{"compound": "amorphous SiO2 with 4.1 Si-CH3 per nm²", "system": "reaction RuCp2 → Ru(C5H5)* + C5H5* (opening one of the surface's Si-O bonds; RuCp2 = bis(cyclopentadienyl)ruthenium), 1.45 nm² cell", "method": "ωB97M-V//r²SCAN+rVV10", "remark": "not checked against measurements; may include the release of crowding strain; one patch of a glass that a learned potential made; the slab may have a lower form", "energy of the adsorbed products relative to the separated reactants [eV]": 3.75}
{"compound": "clean Ru(0001)", "system": "reaction Ru(tmm)(CO)3 → Ru(tmm)(CO)2* + CO* (Ru(tmm)(CO)3 = tricarbonyl(trimethylenemethane)ruthenium) at a full inhibitor layer of 1,3-diisopropylimidazol-2-ylidene (bound by IiPr → C9H15N2* + ½ H2; 1.9 per nm²), 1.57 nm² supercell, gas pressure 10 Pa", "method": "transition-state theory on optB88-vdW//r²SCAN+rVV10", "remark": "not checked against measurements; a higher saddle may lie on the way; a spectator ligand has slipped on or left its metal; from a constrained structure, not a true saddle; the inhibitors move aside, over an unknown barrier; with estimated vibrations", "log10(k/s⁻¹) from the adsorbed state at 250 °C": -6.3}